When Mn3NiP2 (Pmc21) is calculated with r2SCAN meta-GGA, the Mn-3d N(EF) per eV per Mn atom is 0.17, the Ni-3d N(EF) per eV per Ni atom is 0.16 and the P-3p N(EF) per eV per P atom is 0.073.
We ran r2SCAN meta-GGA on SrLaNi4 (F-43m) and found that its volume-normalized absorption cross section of a small nanosphere in water (400–700 nm) is 15 μm²/μm³ and its volume-normalized absorption cross section of a small nanosphere in water (700–1350 nm) is 4.3 μm²/μm³.
We ran r2SCAN meta-GGA on Y2Mn12GaGe11 (P6mm) and found that its magnetic polarization J is 0.020 T and its spin polarization P at the Fermi energy is -21 %.
We ran r²SCAN+rVV10 on Ca11Sb10 (I4/mmm) and found that its closest Sb–Sb contact distance is 2.94 angstrom and its nearest-neighbour bond length d(Ca–Sb) is 2.95 angstrom.